- Hf-doped anatase TiO2 (1 Hf replacing Ti per 8 f.u.), (001) film at +2% biaxial strain, space group P2, the ideal anatase cell's axes a ≤ b, single domain at 0 K and fixed strain: r²SCAN+rVV10 with PBEsol's Born charges and ε∞ (remark: this method missed its lab check; the cell is polar, so this may be a frozen ferroelectric's response) lowest principal static permittivity 27.7, middle principal static permittivity 80.3, highest principal static permittivity 94.4